Simulation summary

Q: What does r²SCAN give for Ag₈In₃Y (space group P3m1)?
A: The permittivity at 633 nm (ε1) is -22 and the permittivity at 633 nm (ε2) is 18.

Q: What does r²SCAN give for O₄SeYb (space group Cmcm)?
A: The permittivity at 633 nm (ε1) is 2.5 and the permittivity at 633 nm (ε2) is 0.01.